DFT results

| Formula | Case | Method | Remark | Stable charge across the gap of In0.5Ga0.5As [e] |
|---|---|---|---|---|
| interstitial hydrogen close to the interface between pseudomorphic In0.5Ga0.5As and InP(001) | 3.1 Å from interface 1 on the In0.5Ga0.5As side, binds 1 As when charged +1 and 1 Ga when charged -1 | HSE06 | one site in one model; shallow levels aren't counted | 1 |
| normal As–As bond plus 2 extra F atoms near the interface of Al2O3 with As-terminated In0.5Ga0.5As(001) | top interface Al2O3/In0.5Ga0.5As(001) with As termination, no. 1, 1.2 Å on the In0.5Ga0.5As side | HISS | one site in one model; shallow levels aren't counted; the passivant doesn't stay bonded at the defect; the defect moves or rebonds away from this site; includes a wider rearrangement of the stack | 0.00 |